First-principles data

1. Cu2GeTe3 [Imm2]: r2SCAN+rVV10 density ρ 6.11 g/cc, energy above the convex hull of competing phases 15 meV atom⁻¹, cohesive energy (E<sub>coh</sub>) 3.40 eV atom⁻¹, density of states at the Fermi level 0.15 per eV per atom; vs lab value: Cu2GeTe3 (phase not stated): density = 5.92 g/cm³